Calculated properties

Ta in place of Hf paired with N in place of O at the 180° domain wall on (100) in polar orthorhombic (Pca21) HfO2 (with the tetragonal pattern reversed and the polar layers in register, charge 0, defect at (0, 0, 0) and (0.25, -0.25, 0.25) of the non-polar parent's cell, 3-fold O site, one defect per 51 Å² of wall, wall moving with oxygen crossing the cation plane) was studied in r2SCAN on r2SCAN+rVV10 geometries (remark: not checked against measurements; the wall slides freely from some places), where its maximum cumulative energy rise as the domain wall passes the defect, easier direction equals 0.266 eV and its maximum cumulative energy rise as the domain wall passes the defect, harder direction equals 0.333 eV.

Mg_Zn–V_O pair at the 180° (21-30) DW in wurtzite-phase ZnO (IDB* model, kink interval 2½ cells, step mechanism: kink motion, charge: 0, sites: (0.333, 0.667, 0) and (-0.333, 0.333, 0) in nonpolar parent cell coordinates, wall area per defect: 89 Å²) was studied in PBEsol on r2SCAN+rVV10 geometries (remark: not checked against measurements), where its maximum cumulative energy rise as the domain wall passes the defect, easier direction equals 0.653 eV, its maximum cumulative energy rise as the domain wall passes the defect, harder direction equals 0.653 eV and its intrinsic domain-wall motion barrier (no defect) for the same wall area equals 0.482 eV.